Calculated properties

In experiments on unstrained KNbO3 (Amm2), the electronic permittivity is 4.5 (single crystal, at 1060 nm, square of refractive index at 1.06 um) and the refractive index is 2.33 (at 633 nm). rhombohedral potassium niobate (space group R3m, rhombohedral) (+1.5% shear deformation between [11-20] and [1-100]) was studied in r2SCAN meta-GGA, where its wavenumber of the lowest-lying optical phonon at the Brillouin zone centre (negative if imaginary) equals 179.7 cm⁻¹, its mean electronic dielectric constant ε∞ equals 4.878 and its directionally averaged long-wavelength refractive index equals 2.209.
CN2Nb2Ti (space group I4mm, tetragonal) was studied in DFT (PBEsol), where its electronic DOS in a window of about ±0.2 eV centered on the Fermi energy equals 0.411 states/eV per atom, its shear modulus (VRH average) equals 185.3 GPa, its Young's modulus E in the Hill approximation equals 463.8 GPa, its c11 equals 546.0 GPa, its c12 equals 284.8 GPa and its c13 equals 122.6 GPa.
Within vdW-DF-cx, IrTaV2 (space group P42/mmc, tetragonal) (remark: doubtful: it includes the strain energy of another functional's geometry) is found to have a formation enthalpy of -0.42 eV atom⁻¹.
pyrite-type osmium diselenide was studied in DFT-LDA, where its electronic DOS in a window of about ±0.4 eV centered on the Fermi energy equals 0.473 states/eV per atom.
AlMoTaTi (space group F-43m, cubic) was studied in DFT (PBEsol) (remark: without LO-TO splitting), where its highest Γ-point phonon frequency equals 329 cm⁻¹.
Within PET-OMat-S (machine-learned potential), CuTi (space group Pmma, orthorhombic) (remark: doubtful: it relaxed to a cell whose proportions differ from the given one's by over 8%) is found to have a wavenumber of the lowest-lying optical phonon at the Brillouin zone centre (negative if imaginary) of 115.9 cm⁻¹.
Within DFT-LDA, BaO6TiW (space group P312, trigonal) is found to have a calculated smallest direct gap of 3.086 eV.
MgLu2Zn (space group P4/mmm) was studied in DFT-LDA, where its electronic DOS in a window of about ±0.2 eV centered on the Fermi energy equals 0.967 states/eV per atom and its mean magnitude of the group velocity on the Fermi surface equals 2.549 10⁵ m/s.